[PBEsol ΔSCF on r2SCAN+rVV10 geometries] clean a-InGaZnO4 slab, surface O atom (bonded to Ga, Zn and In; 2.6 Å below the adsorbate-free surface's top heavy atom) beside intact adsorbed RuCp2, coverage 0.86 per nm² (remark: its lab check passed, but had no case like this; one small patch, and a learned potential made the glass; a bond of the surface opens): E_B(O 1s) (adsorbate-free surface E_vac = 0, calibrated to one experimental line) = 536.05 eV, O 1s relative binding energy (substrate line set to zero) = -0.04 eV
[LAK on r2SCAN geometries] am-Ga2O3, Ga atom (neighbours O at 1.82, 1.88, 1.89 and 1.92 Å; nearest metal Ga at 3.15 Å; 4.19 Å from the defect) at an O vacancy (charge +1; the missing O was bonded to 3 Ga; nearest metals Ga at 1.8 Å, Ga at 1.8 Å, Ga at 2.8 Å, Ga at 3.1 Å and Ga at 3.6 Å) (remark: not checked against measurements; a learned potential made the glass; the isotropic part lacks core polarization; this form is never the stable one in HSE06): A_iso(⁶⁹Ga) = 58.4 MHz, ⁶⁹Ga hyperfine tensor eigenvalue closest to zero = 55.3 MHz, principal value of A(⁶⁹Ga) with the second-largest magnitude = 55.3 MHz, principal ⁶⁹Ga HFCC (largest in magnitude) = 64.7 MHz
[LAK] interstitial H in a stack of monoclinic HfO2(010) between Mo(110) electrodes with 5.6 more O per nm², 7.8 Å from the electrode's outer plane at interface 1, in the monoclinic HfO2, 9.4×10¹³ per cm² (remark: one site in one model; only one void was searched; not checked against measurements): defect formation energy for electrons exchanged with the electrode Fermi level, with respect to H2 molecules = 1.47 eV
[DFT-PBEsol] B2 ruthenium monoaluminide, silver-for-ruthenium substitution (remark: not checked against measurements): relaxation volume ΔV_rel = 3.3 Å³, dE_f/dε for biaxial strain in the (001) plane, tension positive = -48 meV/%, strain coefficient of the formation energy for uniaxial stress along [100], tension positive = -16 meV/%